Computed values

Calculations on CH3C(CH2)OH adsorbed on Ir(100) with rev-vdW-DF2 (remark: this method missed its lab check on binding energies) yield a ΔG_ads (harmonic approximation, 200 °C, 10 Pa) of -0.44 eV, a ΔG_ads (harmonic approximation, 300 °C, 10 Pa) of -0.16 eV and a ΔG_ads (harmonic approximation, 400 °C, 10 Pa) of 0.12 eV.
Calculations on the complexation of aqueous [ReO3(OH)(H2O)] by C2H5NO2 to form [ReO3(C2H4NO2)(H2O)] with loss of H2O (ligand, in any protonation state: glycinate) with r2SCAN-D4/SMD//B3LYP-D4 with 12 explicit outer waters (remark: not checked against measurements, and ωB97M-V/SMD's mean absolute error on binding constants is 2.5 log units; a species may have a lower form) yield a log K at 25 °C of 1.2.
With r²SCAN, we obtain for Ni dissolved in tetragonal Nb4N3 (I4/mmm, tetragonal) (rich limits set by the pure elements or spontaneous vacancies, ignoring other compounds) (remark: this method missed its lab check; this route is in doubt) an equilibrium activation energy Q for diffusion via Nb vacancies in the Nb-rich limit, measured from its lowest-energy site of 5.03 eV and an activation energy for Nb-vacancy-mediated diffusion at equilibrium under N-rich conditions, referenced to the most stable site of 3.20 eV.
Calculations on the reaction Si-OH + HBr → Si-Br + H2O of one molecule with one Si-OH bond in OH-containing amorphous SiO2 (OH/Si molar ratio 1/6, cell composition Si36O75H6) (at one 1.62 Å bond picked for a low product, with the attacked Si bonded to 4 O, and the leaving O to 1 H and 1 Si at an angle of 118° to the bond) with r2SCAN on r2SCAN+rVV10 geometries (remark: not checked against measurements; the glass is a bond-switching model) yield an energy of the pre-reaction complex relative to the gas-phase molecule and the bare glass of -0.26 eV.
Calculations on HfO2:Sc (Pca2₁, 6.25% cation-site substitution, 1.56% of O sites vacant for charge balance) ((001) film at +3% biaxial strain, one quasi-random Hf30Sc2O63 cell, uniform polarization reversal through the tetragonal structure) with r²SCAN (remark: not checked against measurements; the tetragonal structure is no minimum here, so the path may pass by others) yield an E_reversed − E_initial (dopants fixed in place) of 7.3 meV per formula unit and a Ps = ΔP/2 along the c axis of 35.2 μC/cm2.
Calculations on Nb adatom on free-standing monolayer 2H-MoS2 with r2SCAN+rVV10+SOC (remark: the same atoms are lower as another defect; such values missed their lab check) yield a (+/0) defect level above the top of the valence band of 0.79 eV, a donor ionization energy (+/0) of 0.94 eV, a (+1/0) transition level referenced to vacuum of -5.33 eV, an acceptor ionization energy (0/-) of 2.10 eV, a (0/-) defect level below the bottom of the conduction band of -0.37 eV and a (0/-1) transition level referenced to vacuum of -4.03 eV.
Calculations on the band of the antisymmetric N-H stretch of weakly hydrogen-bonded NH2 bonded to Ga (2 modes per cell) at the reacting site before the step N-H* + SiMe3(NMe2) → N-SiMe3* + HNMe2 on (10-10) surface of GaN with one NH2 group bonded to each outermost gallium and one hydrogen atom to each outermost nitrogen (1.0 nm² cell) with r2SCAN+rVV10 yield a mean internuclear distance r of the bonds taking part in the stretch of 1.017 Å and an interatomic force constant along the bond axis, from the Cartesian Hessian of 40.3 eV/Å².
With r²SCAN, we obtain for an O atom (bonded to 2 In and 2 Zn; 3.49 Å from the defect) at an O vacancy holding one H (charge -1; as H on metal; the missing O was bonded to 4 In; nearest metals In at 1.8 Å, In at 1.9 Å, In at 2.1 Å, In at 2.8 Å and Ga at 3.7 Å) in amorphous In-Ga-Zn-O (In:Ga:Zn = 5:1:3) (remark: not checked against measurements; a learned potential made the glass; it may ionize in a larger cell; metals trap two of the electrons, and in HSE06 such forms are almost never as stable as charge +1; without the cell's charged background, about 0.2 eV higher per unit of positive charge; with the core hole its sign may differ) an O 1s XPS binding energy shift (initial-state approximation) referenced to the mean of all O sites in the defect-free film of -0.16 eV and an initial-state oxygen 1s core-electron binding energy minus that of the same atom without the defect of -0.03 eV.
Calculations on heavily scandium-doped GaAs (F-43m, 1.4×10²¹ dopant atoms/cm³ on 6.25% of the gallium sites) (periodic array of neutral dopants, at the undoped r2SCAN lattice, no spin-orbit coupling) with TASK on r2SCAN geometries (remark: not checked against measurements) yield an electron–dopant scattering potential (rms matrix element × cell volume) for states 1.11 Å⁻¹ apart and 0.41 eV from the band edge of 72 eV Å³.
With PBEsol, we obtain for the band of the wag of AsH2 bonded to Ge (one mode per cell) at the reacting site after the step AsH3(g) → AsH2* + H* (at the two atoms of one dimer (bare Ge and bare Ge)) on clean Si(001)-2×1, with its top two layers of Ge (2.4 nm² cell) (remark: the product may have lower forms) a harmonic normal-mode frequency of 558 1/cm.
With ωB97M-V//ωB97X-D3(BJ), we obtain for the gas-phase dissociation Zr(NMe2)3(O2CH) → Zr(NMe2)3 + O2CH (remark: not checked against measurements) a dissociation energy at 0 K of 5.78 eV.
With PBEsol on HSE06 geometries, we obtain for the point defect N_O in zircon-type ZrSiO4 (charge +2, spin 1/2, about C1 symmetry, nucleus: O with 1 Si at 1.60 Å and 2 Zr at 2.15 to 2.35 Å, 2.5 Å from the atom with the most spin) (remark: a lower, rearranged state exists) an isotropic ¹⁷O HFCC of -3.95 MHz, a ¹⁷O dipolar hyperfine coupling T (A∥ = a_iso + 2T) of -11.2 MHz, an eQV_zz/h at the ¹⁷O nucleus of -2.62 MHz and an integrated spin magnetization in the atom's Voronoi volume of 0.069 electrons.
With r2SCAN+rVV10, we obtain for the reaction Sn-O + CH3OH → Sn-OCH3 + H-O of one molecule with one Sn-O bond in amorphous phase of SnO2 (at one 2.13 Å bond picked as typical, with the attacked Sn bonded to 6 O, and the leaving O to 3 Sn at angles of 99° and 105° to the bond, in the product) (remark: a learned potential made the glass; other bonds change too; the molecule falls apart with no barrier; the attacked bond doesn't fully break) a Sn···O separation of the attacked centre and the leaving atom of 2.10 Å, an interatomic distance from the attacked Sn center to the O of the reacting molecule of 2.31 Å, a r(O_mol···H_transferred) of 2.10 Å and a separation between the departing oxygen and the hydrogen being transferred of 0.98 Å.
Calculations on a vanadium atom occupying a Ti lattice site in tetragonal strontium titanate (charge 0, spin 1/2, about C1 symmetry, nucleus: Ti with 6 O at 1.87 to 2.05 Å, 3.87 Å from the atom with the most spin, mean of 2 alike) with r2SCAN on HSE06 geometries (remark: not checked against measurements; some of the distortion may be the host's own) yield a ⁴⁷Ti QCC of 3.79 MHz.
With RPBE//rev-vdW-DF2, we obtain for the reaction Al(CH3)3* → Al(CH3)2* + CH3* on Al-terminated γ-TiAl(110) precovered with 6.6 I per nm² (1.37 nm² cell) (remark: the surface itself rearranges; the saddle has no imaginary mode on a rigid slab; the layer rearranges into a higher form than its reference, and a lower one may exist; may include a further rebuilding of the surface; getting through the layer probably has a higher barrier; the reactant is unbound in this method, so this means little) a forward activation barrier from the adsorbed reactant of 3.06 eV.
Calculations on the protolytic elimination of HF from RuF5 + HCOOH to form Ru(HCOO)F4 in the gas phase with PW6B95-D3(BJ)//ωB97X-D3(BJ) (remark: the same calculation in ωB97M-V missed its lab check on activation energies) yield a ΔH‡(298 K) from separated reactants on the quartet surface of -55.1 kJ/mol.
Calculations on the (EtCp)Rh(CO)2 + HBr gas-phase protolysis to RhBr(CO)2 + EtCpH (EtCpH: 1-ethylcyclopentadiene) with r2SCAN-D4//ωB97X-D3(BJ) (remark: the same calculation in ωB97M-V missed its lab check on activation energies; the saddle lies below the separated products) yield a ΔH‡(298 K) relative to separated reactants on the singlet surface of 58.5 kJ/mol.
With r2SCAN with a full core hole, we obtain for an O atom (of a hydroxyl; neighbours Zn at 1.96 Å (which has 4 O), In at 2.18 Å (6 O); H at 0.979 Å; 0.98 Å from the defect) at interstitial H (charge +1; as a hydroxyl; nearest metals Zn at 2.4 Å, Zn at 2.5 Å, In at 2.6 Å, Zn at 2.6 Å and Zn at 3.0 Å) in amorphous oxide of In and Zn in the atomic ratio 2:1 (remark: such values missed their lab check; a learned potential made the glass) an O K-edge onset energy relative to that of the same atom in the defect-free cell of 1.73 eV and a shift of the intensity-weighted mean energy of the O K-edge absorption vs. the same atom with the defect absent of 1.30 eV.
Calculations on the Ge_La–Ge_La center in A-type lanthanum oxide (charge +1, spin 1/2, about C1 symmetry, nucleus: La with 7 O at 2.31 to 3.03 Å, 4.89 Å from the atom with the most spin) with PBEsol on HSE06 geometries (remark: this charge is never the stable one) yield an integrated spin magnetization in the atom's Voronoi volume of 0.006 electrons.
With rev-vdW-DF2, we obtain for the band of the Hf-Cl stretch of Cl bonded to Hf and W (mixed with the W-O stretch of O bonded to Hf and two W; one mode per cell) at the reacting site after the step HfCl4 → HfCl3* + Cl* on W(110) bearing 0.5 ML O at threefold hollow sites in a (2×1) arrangement (1.1 nm² cell) (remark: the product may have lower forms) a mean internuclear distance r of the bonds taking part in the stretch of 2.446 Å.
Calculations on the point defect Cu_Y in cubic yttrium oxide (on the Y site with 6 O neighbours at a mean 2.28 Å, net spin 1 μB at charge +1 and 2 μB at charge 0, in a metastable form at charge 0) with HSE06 (remark: the host also self-traps holes; such energies were too low in their lab check) yield a vertical excitation energy from the VBM to the defect level, initial charge state +1 of 2.34 eV.
With PBE0-D3(BJ)//ωB97X-D3(BJ), we obtain for the gas-phase ligand exchange SiH(N(CH3)2)3 + Al(CH3)3 → SiH(CH3)(N(CH3)2)2 + Al(N(CH3)2)(CH3)2 (remark: not checked against measurements) a ΔHr(T = 298 K) of -28.2 kJ/mol.
With r²SCAN, we obtain for an O atom (bonded to 1 In and 2 Ga; 2.78 Å from the defect) at an O vacancy with one H 3.1 Å away (charge -1; as H on metal; the missing O was bonded to 3 Ga; the metals nearest to the vacant site are Ga at 1.6 Å, Ga at 2.3 Å, Ga at 2.6 Å, Ga at 3.0 Å and Zn at 3.2 Å) in amorphous In-Ga-Zn-O (In:Ga:Zn = 1:4:1) (remark: not checked against measurements; a learned potential made the glass; it may ionize in a larger cell; metals trap two of the electrons, and in HSE06 such forms are almost never as stable as charge +1; includes a lasting rearrangement of the glass; without the cell's charged background, about 0.2 eV higher per unit of positive charge; with the core hole its sign may differ) an O 1s XPS binding energy shift (initial-state approximation) referenced to the mean of all O sites in the defect-free film of 0.10 eV and an initial-state oxygen 1s core-electron binding energy minus that of the same atom without the defect of -0.27 eV.
Calculations on the reaction O-B(OiPr)2* + H2O → O-B(OH)(OiPr)* + iPrOH (co-reactant's ligand exchange; following O-H* + B(OiPr)3 → O-B(OiPr)2* + iPrOH; the grafted B is bonded to one O of the surface) on α-cristobalite SiO2(101) surface with 4.9 single silanol groups/nm² (1.63 nm² cell) with r2SCAN+rVV10 yield a calculated E_gap (thin slab, incl. surface states, before reaction) of 5.89 eV, a calculated energy gap of the thin slab including surface states at the reaction's saddle point of 5.41 eV and a calculated HOMO–LUMO gap of the thin slab after reaction (including surface states, any gaseous by-product removed) of 5.93 eV.
Calculations on the point defect Pd_N in hexagonal TaN (tantalum nitride) (P-62m, hexagonal) (rich limits set by the pure elements or spontaneous vacancies, ignoring other compounds) with optB86b-vdW on r2SCAN geometries (remark: not checked against measurements; may not be converged with the cell's size) yield a solution energy of Pd under Ta-rich conditions, relative to bulk Pd of 5.22 eV and a solution energy of Pd under N-rich conditions, relative to bulk Pd of 7.90 eV.
With ωB97M-V/SMD//B3LYP-D4, we obtain for the water-phase oxidation of Ge-H in the SiGe model cluster Ge(SiH3)3-H by H2O2 with NH3 (3 further explicit waters, etchant at 1 mol/L, its parts already together, one-step oxidation) (remark: this method missed its lab check; B3LYP-D4 and ωB97M-V disagree, so the saddle may be misplaced; probably too high, as this functional overestimates saddles with a long O-O bond; ωB97M-V's barriers for Ge and SiGe are far above those from measured etch rates) a gas-phase electronic term ΔE‡_gas of the Gibbs energy of activation at 25 °C of 137.7 kJ/mol, a contribution of implicit solvation to the free energy of activation at 25 °C of -34.6 kJ/mol, a ΔZPVE term in ΔG‡ (25 °C) of -3.8 kJ/mol, a thermal enthalpy term in the activation free energy at 25 °C of 1.6 kJ/mol and an entropic component of the activation free energy (−TΔS, 25 °C) of 51.2 kJ/mol.
With PBEsol, we obtain for cubic BAs (boron arsenide) (F-43m, cubic) (in tension along [221], other stresses relaxed) a true tensile stress at 15% strain of 29.5 GPa, a true tensile stress at 17.5% strain of 30.1 GPa, a true tensile stress at 18.8% strain of 29.6 GPa and a true tensile stress at 20% strain of 28.1 GPa.
With PBEsol, we obtain for Pca2₁ ZrO2 with Mg on 6.25% and W on 6.25% of the cation sites (stress-free, one quasi-random Zr28Mg2W2O64 cell) (remark: not checked against measurements) a cell length a of 5.247 Å, a lattice constant b of 5.028 Å and a c lattice parameter of 5.058 Å.
Calculations on an O atom (bonded to 3 In and 1 Zn; 3.09 Å from the defect) at interstitial H (charge +1; as a hydroxyl; nearest metals Zn at 2.4 Å, In at 2.6 Å, In at 2.7 Å, In at 2.8 Å and Zn at 2.8 Å) in amorphous oxide of In and Zn in the atomic ratio 5:1 with r²SCAN (remark: such values missed their lab check; a learned potential made the glass) yield a ¹⁷O NMR quadrupolar coupling parameter C_Q of 4.41 MHz and an asymmetry parameter η of the electric field gradient tensor of 0.60.
Calculations on the Be_Si–Ga_Si center in 4H-silicon carbide (in its lowest form at each charge) with HSE06 (remark: the spin is unsure; not checked against measurements) yield a change in charged-state formation energy at EF = VBM, q = -1, hydrostatic ΔV/V = -1.5% of 78 meV, a change in charged-state formation energy at EF = VBM, q = -1, hydrostatic ΔV/V = +1.5% of -85 meV, a change in defect formation energy at +2% biaxial strain in the (001) plane for charge state -1, with the Fermi level at the VBM of -238 meV, an E_form(ε = -1%) − E_form(ε = 0), uniaxial σ ∥ [100], q = -1, EF = EV, lowest-energy orientation of -165 meV and an E_form(ε = +1%) − E_form(ε = 0), uniaxial σ ∥ [100], q = -1, EF = EV, lowest-energy orientation of -108 meV.
With HSE06, we obtain for Ca on Hf's site next to Sn on Hf's site in monoclinic HfO2 (P21/c) (charge -1, spin 1/2, about C1 symmetry) (remark: this charge is never the stable one) a total calcium spin population of 0.01 electrons, a total hafnium spin population of -0.02 electrons, a total oxygen spin population of 1.02 electrons and a total tin spin population of -0.01 electrons.
With LAK on r2SCAN geometries, we obtain for an O atom (bonded to 1 Ga and 3 Zn; to 1 Ga and 2 Zn without the defect; 3.42 Å from the defect) at an O vacancy holding one H (charge -1; as H on metal; the missing O was bonded to 1 Ga and 2 Zn; nearest metals Zn at 1.2 Å, Zn at 1.8 Å, Ga at 1.9 Å, Zn at 3.3 Å and Ga at 3.8 Å) in amorphous InGaZnO4 of low density (5.53 g/cm³) (remark: such values missed their lab check; a learned potential made the glass; it may ionize in a larger cell; metals trap two of the electrons, and in HSE06 such forms are almost never as stable as charge +1) a ¹⁷O NMR quadrupolar coupling parameter C_Q of -2.16 MHz.